Simulation summary

We ran r²SCAN on gold indium oxide (AuInO2) (space group R-3m) and found that its calculated band gap is 0.26 eV.